Q: What does HSE06 hybrid DFT give for V3 W1 in No. 123?
A: The average DOS within approximately ±0.2 eV of the Fermi level is 1.053 states/eV per atom and the average band velocity magnitude at EF is 5.140 10⁵ m/s.

Q: What does optB88-vdW give for Au5 Sn1 in No. 155?
A: The average DOS within approximately ±0.2 eV of the Fermi level is 0.285 states/eV per atom.

Q: What does rMS-RPBEl give for Hf1 In1 Zn1 Zr1 in No. 139 (under 10 GPa pressure)?
A: The average DOS within approximately ±0.2 eV of the Fermi level is 0.766 states/eV per atom.

Task: estimate the HSE06 hybrid DFT result for Mg1 Rh1 Zr1 in No. 129.
Answer: average DOS within approximately ±0.2 eV of the Fermi level 0.419 states/eV per atom

Task: estimate the optB86b-vdW result for As1 Ga3 Sb2 in No. 156 (under 8 GPa pressure).
Answer: average DOS within approximately ±0.2 eV of the Fermi level 0.026 states/eV per atom

Task: estimate the AM05 result for TaWMoRu in F-43m.
Answer: average DOS within approximately ±0.2 eV of the Fermi level 0.743 states/eV per atom and average band velocity magnitude at EF 4.052 10⁵ m/s

Task: estimate the vdW-DF result for Mg2 Nb1 Pd3 in No. 123 ((100) in-plane biaxial strain of +2%, no out-of-plane cell relaxation).
Answer: average DOS within approximately ±0.2 eV of the Fermi level 0.469 states/eV per atom and average in-plane stress (σxx + σyy)/2 (tensile > 0) 4.483 GPa

Q: What does BLYP give for ordered Sn₀.₂Ge₀.₈ in No. 160 (under 3 GPa pressure)?
A: The average DOS within approximately ±0.2 eV of the Fermi level is 0.069 states/eV per atom.

Q: What does rMS-RPBEl give for Sn1 Zn1 in No. 187?
A: The average DOS within approximately ±0.2 eV of the Fermi level is 0.396 states/eV per atom and the average band velocity magnitude at EF is 14.33 10⁵ m/s.

Task: estimate the HSE06 hybrid DFT result for B6 Fe1 Ti2 in No. 166.
Answer: average DOS within approximately ±0.2 eV of the Fermi level 0.162 states/eV per atom, spin polarisation near the Fermi level 59.47 %, Hill-averaged shear modulus GH 226.9 GPa, Hill Young's modulus EH 523.2 GPa, elastic constant C11 638.9 GPa and elastic constant C12 99.03 GPa

Q: What does HSE06 hybrid DFT give for Nb6 Ti1 Zr2 in No. 69 (under 3 GPa pressure)?
A: The average DOS within approximately ±0.2 eV of the Fermi level is 1.164 states/eV per atom.

Q: What does DFT-LDA give for Co1 Ga1 Ni1 Zn1 in No. 119?
A: The average DOS within approximately ±0.2 eV of the Fermi level is 0.650 states/eV per atom and the average band velocity magnitude at EF is 3.488 10⁵ m/s.

Q: What does HSE06 hybrid DFT give for Ni1 Si1 in No. 59?
A: The average DOS within approximately ±0.2 eV of the Fermi level is 0.203 states/eV per atom and the average band velocity magnitude at EF is 7.480 10⁵ m/s.

Q: What does r2SCAN+SOC give for In1 K2 Sr1 in No. 123?
A: The average DOS within approximately ±0.2 eV of the Fermi level is 1.086 states/eV per atom.

Task: estimate the LAK result for CsCl-type CoSi.
Answer: average DOS within approximately ±0.2 eV of the Fermi level 0.112 states/eV per atom, spin polarisation near the Fermi level 46.42 % and maximum local spin moment 1.015 Bohr magnetons

Q: What does HSE06 hybrid DFT give for Rh5 Ta3 in No. 65?
A: The average DOS within approximately ±0.2 eV of the Fermi level is 0.457 states/eV per atom.

Q: What does GGA-PBEsol give for Ni1 Ta1 in No. 123?
A: The average DOS within approximately ±0.2 eV of the Fermi level is 0.930 states/eV per atom, the average band velocity magnitude at EF is 4.694 10⁵ m/s, the Hill-averaged shear modulus GH is 59.91 GPa, the Hill Young's modulus EH is 165.1 GPa, the elastic constant C11 is 325.1 GPa and the elastic constant C12 is 161.4 GPa.

Q: What does r2SCAN meta-GGA give for Pd1 Ta1 in No. 129 (uniaxial strain ε = +1.6% along [100])?
A: The average DOS within approximately ±0.2 eV of the Fermi level is 0.520 states/eV per atom, the average band velocity magnitude at EF is 4.660 10⁵ m/s, the ΔE vs. the undeformed cell is 1.363 meV/atom and the uniaxial stress (+ tensile, − compressive) is 1.753 GPa.

Q: What does OFR2 give for V3Pd4 in P6/mmm?
A: The average DOS within approximately ±0.2 eV of the Fermi level is 0.850 states/eV per atom.

Q: What does r2SCAN+rVV10 give for Al5 Nb1 Ru1 Ti1 in No. 123?
A: The average DOS within approximately ±0.2 eV of the Fermi level is 0.642 states/eV per atom.

Q: What does LDA (VWN) give for 1T-TaSe₂ (uniaxial strain ε = -0.8% along [112̄0])?
A: The average DOS within approximately ±0.2 eV of the Fermi level is 0.526 states/eV per atom and the average band velocity magnitude at EF is 5.201 10⁵ m/s.

Task: estimate the WC result for Al3 Ru4 W1 in No. 139.
Answer: average DOS within approximately ±0.2 eV of the Fermi level 0.343 states/eV per atom

Q: What does HSE06 hybrid DFT give for Mo3 Ta1 Ti2 in No. 10?
A: The average DOS within approximately ±0.2 eV of the Fermi level is 0.895 states/eV per atom.

Task: estimate the vdW-DF3-opt1 result for La1 Pd2 Sb2 Sr1 in No. 164.
Answer: average DOS within approximately ±0.2 eV of the Fermi level 0.422 states/eV per atom

Q: What does GGA-PBEsol give for Ca1 Ge1 P1 Rh2 in No. 107 (cell parameters taken from BaRh₂GeP)?
A: The average DOS within approximately ±0.2 eV of the Fermi level is 0.348 states/eV per atom, the Drude plasma energy ħω_p averaged over directions is 3.353 eV, the Drude plasma frequency for light polarized in the basal plane is 3.535 eV, the bare c-axis plasma frequency ωp,c is 2.954 eV, the direction-averaged resistivity scaling figure of merit (ρ0λ) is 22.82 10⁻¹⁶ Ω m² and the ab-plane ρ × λ is 21.25 10⁻¹⁶ Ω m².

Q: What does BEEF-vdW give for Al1 As1 Ga2 Sb2 in No. 156 (+2.25% [0001] uniaxial strain, lateral dimensions fixed)?
A: The average DOS within approximately ±0.2 eV of the Fermi level is 0.044 states/eV per atom, the ΔE vs. the undeformed cell is 4.211 meV/atom and the uniaxial stress (+ tensile, − compressive) is 2.156 GPa.

Q: What does BLYP give for Ag3 La1 Ni2 in No. 191?
A: The average DOS within approximately ±0.2 eV of the Fermi level is 0.429 states/eV per atom.

Q: What does DFT-LDA give for FeCo2AlC in P4/mmm (+1% biaxial strain in the (100) plane)?
A: The average DOS within approximately ±0.2 eV of the Fermi level is 0.945 states/eV per atom, the spin polarisation near the Fermi level is -20.44 % and the maximum local spin moment is 0.297 Bohr magnetons.

Task: estimate the DFT-LDA result for In1 Sb1 Sn1 in No. 186 (uniaxial strain ε = +1.2% along [0001]).
Answer: average DOS within approximately ±0.2 eV of the Fermi level 0.429 states/eV per atom

Q: What does TASK give for Ni2 Si4 Ti1 V1 in No. 123?
A: The average DOS within approximately ±0.2 eV of the Fermi level is 0.435 states/eV per atom, the spin polarisation near the Fermi level is 9.01 % and the maximum local spin moment is 1.298 Bohr magnetons.

Q: What does WC+SOC give for rock-salt SnP in No. 225?
A: The average DOS within approximately ±0.2 eV of the Fermi level is 0.320 states/eV per atom and the average band velocity magnitude at EF is 13.93 10⁵ m/s.

Task: estimate the HSE06 hybrid DFT result for LaZrCo2Si2 in P-3m1.
Answer: average DOS within approximately ±0.2 eV of the Fermi level 0.572 states/eV per atom